At the GGA-PBEsol level, a (010)-oriented slab of Ca₂Pt₂Cd (thickness ≈ 9 Å) shows a work function of 3.5 eV.
According to r²SCAN, a (001) film of Fe2Pd6Ag (about 8 Å thick (on the ordered crystal's own axes)) has a work function of 4.3 eV.
At the r²SCAN level, the (110) Ti₄Nb₄Rh surface (I4/mmm, No. 139) (13.6-Å-thick slab) shows a work function of 4.8 eV.
At the HISS+SOC level, the (11-20) surface of BaHfAu2Ga2 (P-6m2) (8.9 Å film) shows a work function of 3.6 eV.